DFT results

Compound	Symmetry	Functional	Real part of the refractive index at 589 nm with the electric field perpendicular to c	RI at 589 nm (along c)
tetragonal Rb₃Hg₂Cl₂F₅	I4/mmm, #139	r2SCAN shifted to the HSE06 gap	1.66	1.74
Cs2C2	P-62m	r2SCAN shifted to the HSE06 gap	1.74	1.87